PBEsol gives F at a vacancy of Ni near Ni on Al's site in Ni2Al3 intermetallic [P-3m1] (replacing one 1a Al atom) (remark: not checked against measurements) a formation energy relative to that of off-center F on Al's site, at the 1a Al site of -0.82 eV.